Calculated properties

[DFT-LDA] BaMgAu (P-6m2), neutral Au-on-Mg antisite, 24-atom cell: electronic DOS in a window of about ±0.4 eV centered on the Fermi energy = 0.662 states/eV per atom
[PET-OMAD-S (machine-learned potential)] Mo2C (P-31m), (10-10) surface, 13.5 Å film: E_surf = 3.33 J/m^2
[HSE06 hybrid DFT] Ru2Co2CuAl5 (P4/mmm): calculated electronic band gap = 0.00 eV
[HSE06 hybrid DFT] Ca2Mg3Y(110) surface (P4/mmm), 8.1 Å thin film: calculated electronic band gap = 0.00 eV
[r2SCAN+rVV10] Ge2Bi2S2Te3 (R3m), neutral tellurium monovacancy (V_Te) (next to 6 Bi), calculated in a cell of 36 atoms: mean outward displacement of first-shell atoms from the defect site = -0.153 angstrom, largest host-atom relaxation distance = 0.265 angstrom
[HSE12] Na3Ba3AsSb2, (10-10) thin film, slab thickness of about 7 Å, indexed in the ordered cell, Ba atoms nearest the surface replaced with Ca: conduction band minimum below the vacuum level = 3.17 eV
[r2SCAN meta-GGA] ordered Cs0.8K0.2Au(110) surface (P4/mmm), 11.7 Å thin film: E_surf = 0.20 J/m^2
[GGA-PBEsol] Ag3GaBi3S8 (R-3m), neutral bismuth monovacancy (V_Bi), calculated in a cell of 30 atoms: electronic DOS in a window of about ±0.4 eV centered on the Fermi energy = 0.484 states/eV per atom